Computed values

- Ti2Mg [P63/mmc], on the lattice of Ti2Ga: PBE electronic density of states near the Fermi level (within about 0.2 eV) 1.622 states/eV per atom, spin polarisation of the electronic states near the Fermi level -5.24 %
- NiAs-type PV [P63/mmc]: r2SCAN electronic density of states near the Fermi level (within about 0.2 eV) 0.619 states/eV per atom, mean carrier speed at the Fermi energy 2.384 10⁵ m/s
- Cd3SnTe4 [P4/mmm]: PBEsol electronic density of states near the Fermi level (within about 0.2 eV) 0.287 states/eV per atom, polycrystalline shear modulus in the Voigt-Reuss-Hill approximation 24.15 GPa, polycrystalline Young's modulus (Hill) 63.09 GPa, c11 82.37 GPa, c12 50.31 GPa, c13 27.29 GPa
- CY2 [R-3m]: PBEsol electronic density of states near the Fermi level (within about 0.2 eV) 0.932 states/eV per atom, mean carrier speed at the Fermi energy 2.285 10⁵ m/s, free-carrier plasma energy averaged over all directions 2.591 eV, in-plane Drude plasma frequency 2.913 eV, c-axis Drude plasma frequency 1.779 eV, orientation-averaged ρλ product 17.45 10⁻¹⁶ Ω m²
- HfMoN4Ti2 [I-4m2], on the lattice of HfZrTi2N4: r2SCAN electronic density of states near the Fermi level (within about 0.2 eV) 0.616 states/eV per atom
- C2Ta [P6/mmm], on the lattice of TaB2: PW91+SOC electronic density of states near the Fermi level (within about 0.2 eV) 0.490 states/eV per atom, mean carrier speed at the Fermi energy 7.683 10⁵ m/s
- rock-salt ScSb [Fm-3m], +1% biaxial strain in the (110) plane, other dimensions held: PBE electronic density of states near the Fermi level (within about 0.2 eV) 0.181 states/eV per atom, mean carrier speed at the Fermi energy 6.438 10⁵ m/s, total energy per atom referenced to zero strain 2.079 meV/atom, mean in-plane normal stress in the tension-positive convention 1.491 GPa
- Ta2VTiC2 [P3m1]: revPBE electronic density of states near the Fermi level (within about 0.2 eV) 0.662 states/eV per atom